Calculated properties

| Crystal | System | Method | Remark | Ga 1s XPS binding energy shift (initial-state approximation) referenced to the mean of all Ga sites in the defect-free film [eV] | ΔE_B(Ga 1s, initial state) with respect to the same site in the defect-free cell [eV] |
|---|---|---|---|---|---|
| a-InGaZnO4 obtained at a quenching rate of 3 K ps⁻¹ | Ga atom (bonded to 4 O and 1 H; to 4 O without the defect; 1.95 Å from the defect) at an O vacancy with one H 2.9 Å away (charge -1; as H on metal; the missing O was bonded to 3 In; the metals nearest to the vacant site are In at 1.9 Å, In at 1.9 Å, In at 2.0 Å, Zn at 2.9 Å and Ga at 3.5 Å) | r2SCAN | not checked against measurements; a learned potential made the glass; metals trap two of the electrons, and in HSE06 such forms are almost never as stable as charge +1; includes a lasting rearrangement of the glass; without the cell's charged background, about 0.2 eV higher per unit of positive charge; with the core hole its sign may differ | 0.28 | -0.29 |
| amorphous In-Ga-Zn oxide (In:Ga:Zn = 3:2:1) | Ga atom (bonded to 4 O; 3.34 Å from the defect) at an O vacancy with one H 6.8 Å away (charge +1; as H on metal; the missing O was bonded to 2 In, 1 Ga and 1 Zn; the metals nearest to the vacant site are Zn at 1.9 Å, In at 1.9 Å, Ga at 2.3 Å, In at 2.5 Å and In at 3.4 Å) | r2SCAN | not checked against measurements; a learned potential made the glass; includes a lasting rearrangement of the glass; without the cell's charged background, about 0.2 eV higher per unit of positive charge; with the core hole its sign may differ | 0.29 | 0.20 |
| Ga-Zn-O in the amorphous phase (Ga:Zn at. ratio 2:1) | Ga atom (bonded to 4 O; 3.83 Å from the defect) at an O vacancy holding two H (charge +2; as one H on metal and a hydroxyl; the missing O was bonded to 2 Ga and 1 Zn; nearest metals Ga at 1.8 Å, Ga at 1.9 Å, Zn at 3.2 Å, Ga at 3.4 Å and Ga at 3.5 Å) | r2SCAN | not checked against measurements; a learned potential made the glass; without the cell's charged background, about 0.2 eV higher per unit of positive charge; with the core hole its sign may differ | -0.15 | 0.07 |
| amorphous In-Ga-Zn oxide (In:Ga:Zn = 1:4:1) | Ga atom (bonded to 4 O; 3.30 Å from the defect) at interstitial H (charge +1; as a hydroxyl; nearest metals Ga at 2.4 Å, Ga at 2.4 Å, Ga at 2.8 Å, Zn at 2.9 Å and Ga at 3.0 Å) | r2SCAN | not checked against measurements; a learned potential made the glass; without the cell's charged background, about 0.2 eV higher per unit of positive charge; with the core hole its sign may differ | 0.08 | -0.02 |